Q: What does TASK give for a Si dangling bond (backed by two Si and one Ge) with B in place of the Si near the interface of SiO2 on Si0.5Ge0.5(001) strained to Si (d_int = 0.8 Å (in Si0.5Ge0.5, from interface #2)) (remark: one site in one model; shallow levels aren't counted)?
A: The q(EF = E_VBM), Si0.5Ge0.5 is 0.00 e and the thermodynamically stable charge state at EF = E_CBM in Si0.5Ge0.5 is -1 e.